Calculated properties

clean TiN(100) surface, reaction SiMe2(C2H4CF3)(NMe2) → C7H15F3NSi* + H* (by C-H scission, on the surface's metal atoms; SiMe2(C2H4CF3)(NMe2) = (dimethylamino)dimethyl(3,3,3-trifluoropropyl)silane), 1.16 nm² surface unit cell, gas-phase pressure of 10 Pa | transition-state theory on r2SCAN+rVV10 (remark: this method missed its lab check on sticking probabilities; assumes that the H is carried off) | log10 of the net turnover frequency in s⁻¹ at 150 °C, neglecting competing reactions: -4.3 | log10 of the net turnover frequency in s⁻¹ at 250 °C, neglecting competing reactions: -4.2 | log10 of the net turnover frequency in s⁻¹ at 350 °C, neglecting competing reactions: -4.1 | log10 of the net turnover frequency in s⁻¹ at 450 °C, neglecting competing reactions: -4.1
clean copper (111) surface, reaction Ru(EtCp)2 → C14H17Ru* + H* (by C-H scission; Ru(EtCp)2 = bis(ethylcyclopentadienyl)ruthenium) at a full inhibitor layer of thiophene (bound by thiophene → C4H3S* + ½ H2; 4.7 per nm²), less one molecule per cell,, 1.48 nm² surface unit cell, gas-phase pressure of 10 Pa | transition-state theory on rev-vdW-DF2//r2SCAN+rVV10 (remark: not checked against measurements; assumes that the H is carried off; with estimated vibrations) | log10 of the net turnover frequency in s⁻¹ at 150 °C, neglecting competing reactions: -12.6 | log10 of the net turnover frequency in s⁻¹ at 250 °C, neglecting competing reactions: -10.3 | log10 of the net turnover frequency in s⁻¹ at 350 °C, neglecting competing reactions: -8.7
noncrystalline HfO2 having OH at an areal density of 6.7 per nm², plus the surface species produced by O-H* + Ru(PhEt)(Et-chd) → O-Ru(PhEt)(Et-chd·H)*, reaction Ru(PhEt)(Et-chd·H)* + H2 → RuH(PhEt)* + Et-chd·H2, 1.19 nm² surface unit cell, gas-phase pressure of 10 Pa | transition-state theory on optB88-vdW//r2SCAN+rVV10 (remark: not checked against measurements; a lower path may exist; one patch of a glass that a learned potential made; the precursor's own reaction is doubtful; the saddle may be that of another motion) | log10 of the net turnover frequency in s⁻¹ at 150 °C, neglecting competing reactions: -7.3 | log10 of the net turnover frequency in s⁻¹ at 250 °C, neglecting competing reactions: -5.3 | log10 of the net turnover frequency in s⁻¹ at 350 °C, neglecting competing reactions: -4.0 | log10 of the net turnover frequency in s⁻¹ at 450 °C, neglecting competing reactions: -3.0
bare W(110), reaction Hf(NMe2)4 → C8H23HfN4* + H* (by C-H scission; Hf(NMe2)4 = tetrakis(dimethylamido)hafnium) at a full inhibitor layer of pinacolborane (bound by HBpin → BC6H12O2* + ½ H2; 2.7 per nm²), 1.48 nm² cell, gas at 10 Pa | transition-state theory on optB88-vdW//r2SCAN+rVV10 (remark: not checked against measurements; a product has no bond to the surface, and might desorb; assumes that the H is carried off; with estimated vibrations) | log10 of the net turnover frequency in s⁻¹ at 150 °C, neglecting competing reactions: -21.5 | log10 of the net turnover frequency in s⁻¹ at 250 °C, neglecting competing reactions: -18.7 | log10 of the net turnover frequency in s⁻¹ at 350 °C, neglecting competing reactions: -16.7
clean ruthenium (0001) surface, reaction Ru(EtCp)2 → C14H17Ru* + H* (by C-H scission; Ru(EtCp)2 = bis(ethylcyclopentadienyl)ruthenium) at a full inhibitor layer of CF3C2H4SH (bound by CF3C2H4SH → C3H4SF3* + ½ H2; 5.7 per nm²), less one molecule per cell,, 1.57 nm² surface unit cell, gas-phase pressure of 10 Pa | transition-state theory on rev-vdW-DF2//r2SCAN+rVV10 (remark: not checked against measurements; assumes that the H is carried off; the reference layer relaxed to a lower form; with estimated vibrations) | log10 of the net turnover frequency in s⁻¹ at 150 °C, neglecting competing reactions: -14.3 | log10 of the net turnover frequency in s⁻¹ at 250 °C, neglecting competing reactions: -11.9 | log10 of the net turnover frequency in s⁻¹ at 350 °C, neglecting competing reactions: -10.2
non-crystalline RuO2 skin on Ru(0001) carrying 3.8 OH groups per nm² (native oxide of ruthenium, modelled), reaction C2H3O2* + H2 → AcOH + H* at a full inhibitor layer of acetic acid (bound by AcOH + OH* → C2H3O2* + H2O; 3.8 per nm²), 1.57 nm² surface unit cell, gas-phase pressure of 10 Pa | transition-state theory on optB88-vdW//r2SCAN+rVV10 (remark: r2SCAN+rVV10 missed its lab check on layers' densities and losses; its electronic state is in doubt; one patch of a glass that a learned potential made; the loss may only thin the layer) | log10 of the net turnover frequency in s⁻¹ at 150 °C, neglecting competing reactions: -8.9 | log10 of the net turnover frequency in s⁻¹ at 250 °C, neglecting competing reactions: -5.8 | log10 of the net turnover frequency in s⁻¹ at 350 °C, neglecting competing reactions: -4.0 | log10 of the net turnover frequency in s⁻¹ at 450 °C, neglecting competing reactions: -3.0
clean platinum (111) surface, reaction Ru(tmm)(CO)3 → C7H5O3Ru* + H* (by C-H scission; Ru(tmm)(CO)3 = tricarbonyl(trimethylenemethane)ruthenium) at a full inhibitor layer of 3-hexyne (bound by hexyne → C6H9* + ½ H2; 3.0 per nm²), 1.67 nm² surface unit cell, gas-phase pressure of 10 Pa | transition-state theory on rev-vdW-DF2//r2SCAN+rVV10 (remark: not checked against measurements; an unconfirmed saddle; assumes that the H is carried off; with estimated vibrations) | log10 of the net turnover frequency in s⁻¹ at 150 °C, neglecting competing reactions: -29.5 | log10 of the net turnover frequency in s⁻¹ at 250 °C, neglecting competing reactions: -24.2 | log10 of the net turnover frequency in s⁻¹ at 350 °C, neglecting competing reactions: -20.6
bare Mo(110), reaction [C6H12BO2]* + MoCl5 → Cl* + [C6H12BO2]MoCl4* at a full inhibitor layer of pinacolborane (bound by HBpin → BC6H12O2* + ½ H2; 2.6 per nm²), 1.54 nm² cell, gas at 10 Pa | transition-state theory on optB88-vdW//r2SCAN+rVV10 (remark: not checked against measurements; each molecule is taken to wait as the bound ion; from a constrained structure, not a true saddle; the adsorbed precursor is ionized, so this holds only at about one per cell; the top is only an upper limit; the top may be a constrained point on the way into the layer; with estimated vibrations) | log10 of the net turnover frequency in s⁻¹ at 250 °C, neglecting competing reactions: -1.5 | log10 of the net turnover frequency in s⁻¹ at 400 °C, neglecting competing reactions: 1.5 | log10 of the net turnover frequency in s⁻¹ at 550 °C, neglecting competing reactions: 0.8